Q: What does PBE give for hexagonal BaVS3 (space group P63/mmc)?
A: The ΔE<sub>f</sub> is -1.40 eV/atom.

Task: estimate the PBEsol result for In<sub>2</sub>GeHfO<sub>7</sub> (space group Cm).
Answer: ΔE<sub>f</sub> -2.17 eV/atom

Task: estimate the LDA result for Ag<sub>3</sub>In<sub>4</sub> (space group I4/mmm) (remark: doubtful: it includes the strain energy of another functional's geometry).
Answer: ΔE<sub>f</sub> 0.02 eV/atom

Q: What does PET-OMAD-S (machine-learned potential) give for InGa<sub>3</sub>N<sub>3</sub>As (space group P3m1)?
A: The ΔE<sub>f</sub> is -0.17 eV/atom.

Q: What does optB86b-vdW give for RbScRu<sub>2</sub>O<sub>6</sub> (space group I-42m) (remark: doubtful: it includes the strain energy of another functional's geometry)?
A: The ΔE<sub>f</sub> is -1.72 eV/atom.

Q: What does SevenNet-l3i5 (machine-learned potential) give for Ta2W2TiC5 (space group I4/mmm)?
A: The ΔE<sub>f</sub> is -0.40 eV/atom.

Task: estimate the PBE result for VW<sub>2</sub>GeSi<sub>5</sub> (space group I4mm).
Answer: ΔE<sub>f</sub> -0.31 eV/atom

Task: estimate the PBEsol result for Zr<sub>3</sub>Mo<sub>3</sub>GaSn (space group R3).
Answer: ΔE<sub>f</sub> -0.17 eV/atom

Q: What does SevenNet-l3i5 (machine-learned potential) give for BiSbTe<sub>3</sub> (space group Immm)?
A: The ΔE<sub>f</sub> is -0.06 eV/atom.

Task: estimate the PBEsol result for InNa2AgO2 (space group I4mm).
Answer: ΔE<sub>f</sub> -0.81 eV/atom

Q: What does r2SCAN give for SrSc<sub>2</sub>NbO<sub>6</sub> (space group R32) (remark: doubtful: it includes the strain energy of another functional's geometry)?
A: The ΔE<sub>f</sub> is -3.14 eV/atom.

Task: estimate the PBE+U result for SrMn<sub>2</sub>As<sub>2</sub>O<sub>8</sub> (space group R-3).
Answer: ΔE<sub>f</sub> -2.17 eV/atom

Task: estimate the LDA result for Mg<sub>4</sub>VN<sub>4</sub> (space group P-43m) (remark: doubtful: it includes the strain energy of another functional's geometry).
Answer: ΔE<sub>f</sub> -0.46 eV/atom

Task: estimate the r2SCAN result for Ni<sub>6</sub>SbSe<sub>2</sub> (space group I4mm).
Answer: ΔE<sub>f</sub> -0.19 eV/atom

Q: What does PBEsol give for MgHg (space group R-3m)?
A: The ΔE<sub>f</sub> is -0.22 eV/atom.
In the lab, MgHg (Pm-3m) shows a formation enthalpy of -56.3 kJ/mol (298 K, Knudsen effusion mass spectrometry).

Q: What does r2SCAN give for Y4As2O3 (space group P-6m2)?
A: The ΔE<sub>f</sub> is -2.64 eV/atom.

Q: What does PBEsol give for AlTaO<sub>4</sub> (space group Pnc2)?
A: The ΔE<sub>f</sub> is -2.96 eV/atom.

Task: estimate the PBEsol result for SrCu<sub>2</sub>Ge<sub>2</sub> (space group I4/mmm).
Answer: ΔE<sub>f</sub> -0.41 eV/atom

Task: estimate the PBEsol result for CdHgZn<sub>2</sub>Se<sub>4</sub> (space group P3m1) (P3m1 chemical order, 30% hetero-pairs).
Answer: ΔE<sub>f</sub> -0.49 eV/atom

Q: What does PBE give for TiRuCN (space group Cm) (remark: doubtful: it includes the strain energy of another functional's geometry)?
A: The ΔE<sub>f</sub> is -0.35 eV/atom.

Q: What does r2SCAN give for AgLiTa<sub>2</sub>S<sub>6</sub> (space group Cmmm)?
A: The ΔE<sub>f</sub> is -0.81 eV/atom.

Task: estimate the MACE-MPA-0 (machine-learned potential) result for ReFe<sub>3</sub>N (space group Pm-3m).
Answer: ΔE<sub>f</sub> 0.11 eV/atom

Q: What does PBEsol give for AlGaN<sub>2</sub> (space group P3m1)?
A: The ΔE<sub>f</sub> is -1.02 eV/atom.

Q: What does AM05 give for AgCuAl2 (space group P-6m2)?
A: The ΔE<sub>f</sub> is -0.09 eV/atom.